AlRh₄Si₃ (space group #146) by DFT (r2SCAN) -> density of states at the Fermi energy 0.60 per eV per atom
Nb₃Se₅ (space group #1) by DFT (r2SCAN) -> elastic stiffness constant C24 12.3 GPa, elastic stiffness constant C25 -1.1 GPa, elastic stiffness constant C26 -1.9 GPa, elastic stiffness constant C34 16.5 GPa, elastic stiffness constant C35 3.5 GPa, elastic stiffness constant C36 -2.7 GPa
TaMnCu₆S₈ (space group #115) by DFT (r2SCAN) -> electric field gradient (EFG) V_zz at manganese nuclei 0.37 ×10²¹ V/m², Mn-site field-gradient asymmetry parameter 0.00, magnitude of C_Q(Mn) 2.96 MHz, maximum manganese nuclear quadrupole resonance (NQR) frequency 0.887 MHz, electric field gradient (EFG) V_zz at tantalum nuclei -1.19 ×10²¹ V/m², Ta-site field-gradient asymmetry parameter 0.00
PdUSb₂ (space group #129) by DFT (r2SCAN) -> ρ × λ (worst axis) 45.1 ×10⁻¹⁶ Ω m²
C₁₄H₁₁N₃O₅ (space group #2) by r²SCAN+rVV10 -> mean atoms-in-molecules (AIM) basin volume for C 10.0 Å³, mean atoms-in-molecules (AIM) basin volume for H 5.9 Å³, mean atoms-in-molecules (AIM) basin volume for O 16.4 Å³, mean atoms-in-molecules (AIM) basin volume for N 8.4 Å³
C₅H₆ClN₃ (space group #14) by r²SCAN+rVV10 shifted to the HSE06 gap -> refractive index n_b at 589 nm 1.68, refractive index n at 49° from [100] (λ = 589 nm) 1.90, refractive index at 35° from [001] at a wavelength of 589 nm 2.08
SnNi₄Y₂Ge₃ (space group #115) by DFT (r2SCAN) -> spectral width of the hyperbolic regime 0.00 eV, ⟨ε_2^inter⟩ (800–2500 nm) 25
Zn₃Pd₃Mg₂ (space group #47) by DFT (r2SCAN) -> Pd 4d electron count per atom (filled states) 9.6, E_F-referenced center of mass of the occupied Pd 4d partial DOS -3.32 eV, Zn 3d electron count per atom (filled states) 10, E_F-referenced center of mass of the occupied Zn 3d partial DOS -7.58 eV